DFT results

Compound  Space group  Functional  Distance to the next valence band of its spin [eV]
KSr3RhO6  R-3c  r2SCAN  0.00
CoBaTe2O8  #12  r²SCAN+U  0.12
NbNaCs2Br6  #225  r²SCAN+rVV10  0.01
ZrCu2TlCl8  #2  r²SCAN+rVV10  0.31